{"formula": "Ag2HgSI2", "sg": "Cmc21", "xc": "HSE06+D3", "calculated bandgap energy [eV]": 2.39}
{"formula": "MoNiP", "sg": "P-62m", "xc": "r²SCAN", "formation energy [eV/atom]": -0.58}
{"formula": "TlAg7Al8S16", "sg": "I-4", "xc": "evGW0", "calculated bandgap energy [eV]": 2.40}
{"formula": "BaGa2SiS6", "sg": "P1", "xc": "r²SCAN", "formation energy [eV/atom]": -1.23}
{"formula": "MnPt4Cu3", "sg": "R-3m", "xc": "r²SCAN", "net magnetization [μ_B/atom]": 0.00}
{"formula": "γ-Au5Zn8", "sg": "I-43m", "case": "(310) surface", "xc": "r²SCAN", "surface energy per unit area [J m-2]": 0.95}
{"formula": "Cs2Te2", "sg": "Pbam", "xc": "r²SCAN", "density ρ [g/cm3]": 4.71, "decomposition energy (negative if stable) [meV atom⁻¹]": -33, "cohesion energy [eV/atom]": 2.56}
{"formula": "In3AsO7", "sg": "Cmcm", "xc": "r²SCAN+rVV10", "net magnetization [μ_B/atom]": 0.00}
{"formula": "ordered Hf0.5Zr0.5C", "sg": "P4/mmm", "xc": "r²SCAN", "formation energy [eV/atom]": -1.04}
{"formula": "CaMg6Hf(BO3)6", "sg": "R-3", "xc": "r²SCAN", "density ρ [g/cm3]": 3.34, "decomposition energy (negative if stable) [meV atom⁻¹]": 105, "cohesion energy [eV/atom]": 6.22}
{"formula": "Sc2SeS2", "sg": "Immm", "xc": "r²SCAN", "density ρ [g/cm3]": 3.39, "decomposition energy (negative if stable) [meV atom⁻¹]": 13, "cohesion energy [eV/atom]": 5.41}
{"formula": "SrBiO3", "sg": "P21/c", "xc": "r²SCAN", "lowest optical phonon frequency at Γ [cm^-1]": 60, "maximum zone-center phonon frequency without the nonanalytic correction [cm^-1]": 558}
{"formula": "Cu2ZnSiTeSe3", "sg": "P1", "xc": "r²SCAN", "atomic volume [Å³/atom]": 22.4}
{"formula": "CaZrN2", "sg": "R-3m", "xc": "G0W0 with the Wannier-Mott model (from r²SCAN)", "remark": "estimated for the indirect exciton, with the direct one at 2.15 eV, and with the binding by the Wannier-Mott model", "calculated optical bandgap at the G0W0/BSE level [eV]": 1.46}
{"formula": "(130)-oriented Fe2NiB surface", "sg": "I-4", "xc": "r²SCAN", "E_vac − E_F [eV]": 4.28}
{"formula": "VRh", "sg": "Cmmm", "xc": "r²SCAN", "net transport spin polarization along the majority-spin direction [%]": 0.00, "minimum directional plasma frequency [eV]": 2.99, "maximum plasma frequency over all directions [eV]": 4.36, "ρλ product [10⁻¹⁶ Ω m²]": 16.5, "best-axis resistivity scaling figure of merit ρ_0 × λ [10⁻¹⁶ Ω m²]": 11.2, "resistivity–mean free path product along the least favorable axis [10⁻¹⁶ Ω m²]": 22.3}
{"formula": "(101)-oriented α-potassium tetrabromozincate surface", "xc": "r²SCAN+rVV10", "surface energy per unit area [J m-2]": 0.21}
{"formula": "Zn7IrO4(O2)6", "sg": "P1", "xc": "r²SCAN", "net magnetization [μ_B/atom]": 0.00}
{"formula": "Sr5Ti5O13", "sg": "P-1", "xc": "r²SCAN", "maximum on-site magnetic moment [μ_B]": 0.38, "net magnetization [T]": 0.16, "absolute value of the spin polarization at E_F [%]": 97, "E(lowest non-FM order) − E(FM) [meV per magnetic atom]": 16}
{"formula": "Mn3Ga9Ge", "sg": "P63/mmc", "xc": "r²SCAN", "shear modulus of elasticity [GPa]": 20, "Young's modulus E [GPa]": 53}
{"formula": "CaZnSi2As4", "sg": "I-4", "xc": "DD-r²SCANH with spin-orbit coupling", "calculated bandgap energy [eV]": 1.14}
{"formula": "CaCu2SnSe4", "sg": "I-4", "xc": "HSE", "calculated bandgap energy [eV]": 1.00}
{"formula": "Ti3GaN", "sg": "Cmcm", "xc": "r²SCAN", "density ρ [g/cm3]": 5.57, "decomposition energy (negative if stable) [meV atom⁻¹]": -63, "cohesion energy [eV/atom]": 5.50, "total density of states (TDOS) at E_F [per eV per atom]": 0.56}
{"formula": "NbMnCo4", "sg": "F-43m", "xc": "r²SCAN", "atomic volume [Å³/atom]": 12.4}